DFT results

When orthorhombic ScAsSe2S (Pnma, no. 62) is calculated with hybrid DFT (HSE06), the theoretical band gap is 1.9 eV.
We ran time-dependent r2SCAN on monoclinic V5P9 (Cm, no. 8) and found that its main peak of electron energy loss by TDDFT is 22.1 eV.
When CdZn3(CN2)4 (C2) is calculated with an optimally tuned hybrid with spin-orbit coupling, the theoretical band gap is 4.5 eV.
We ran spin-polarised G0W0@r2SCAN on monoclinic Mg3VO4 (P2/c, no. 13) (start: r²SCAN) and found that its margin from the conduction edge up to the lowest empty d level by G0W0 from r2SCAN is 1.42 eV.
When trigonal BiCu2BS4 (P3121, no. 152) is calculated with DFT (r2SCAN), the formation energy is -0.4 eV/atom.
When tetragonal ZnSiTeO6 (P42nm, no. 102) is calculated with DFT (r2SCAN), the net magnetic moment is 0.0 μB/atom.
We ran r2SCAN+rVV10 on hexagonal RbTi3Bi5 (P6/mmm, no. 191) and found that its volume is 30 Å³/atom.
We ran DFT (r2SCAN) on antiperovskite Sc3InB (Pm-3m) (spin-orbit: if heavy) and found that its logarithmic mean energy of the phonons that couple in r2SCAN, with any correction for spin-orbit coupling is 21.7 meV, its London penetration depth without defects in r2SCAN, with any correction for spin-orbit coupling is 89 nm, its coherence length without defects in r2SCAN, with any correction for spin-orbit coupling is 61 nm, its spread of the superconducting gap over the Fermi surface in r2SCAN, with any correction for spin-orbit coupling is 48 % and its product of λ and the phonons' mean square energy in r2SCAN, with any correction for spin-orbit coupling is 603 meV².
We ran DD-r2SCANH with spin-orbit coupling on orthorhombic LiHgGaTe3 (C2221, no. 20) and found that its excess of the least direct gap over the band gap by DD-r2SCANH is 0.00 eV.
We ran r2SCAN+rVV10 on rhombohedral KAu3SnSi2Te6 (R3, no. 146) and found that its volume is 32 Å³/atom.
We ran r2SCAN+U on orthorhombic CaNi2(VO)2(PO4)4 (Pmc21, no. 26) (remark: without scattering by spins) and found that its mean lattice thermal conductivity with one isotope of each element at 300 K by the Boltzmann equation in r2SCAN+U is 1.96 W/(m K).
When GeS (amorphous) is measured, the density is 3.31 g/cm³ (red-brown form, specific gravity). We ran r2SCAN+D4 on orthorhombic GeS (Cmcm, no. 63) and found that its density is 3.57 g/cm³ and its energy above competing phases is 28 meV/atom.